DFT results

## amorphous InGaZnO4, O atom (bonded to 1 In and 2 Ga; 3.10 Å from the defect) at an O vacancy holding two H (charge +2; as one H on metal and a hydroxyl; the missing O was bonded to 1 In, 1 Ga and 1 Zn; nearest metals Zn at 1.9 Å, Ga at 2.0 Å, In at 2.5 Å, Ga at 2.7 Å and Ga at 3.1 Å)
HSE06 on r2SCAN geometries results
remark: such values missed their lab check; a learned potential made the glass
electric quadrupole coupling constant C_Q of the O-17 nucleus: 3.24 MHz